DFT-HSE06 gives the V_{N}-Mn_{Ga} associate in wurtzite gallium(III) nitride (charge +2, spin 3/2, about Cs symmetry, nucleus: Mn with 3 N at 1.90 to 1.91 Å, part of the defect and with the most spin) (remark: transition-metal guests' couplings missed their lab check; may be spin-contaminated; the orbital term is left out, and may be large) an isotropic ⁵⁵Mn HFC a_iso of -15.3 MHz and a ⁵⁵Mn anisotropic hyperfine coupling b (A∥ = a + 2b) of -20.1 MHz.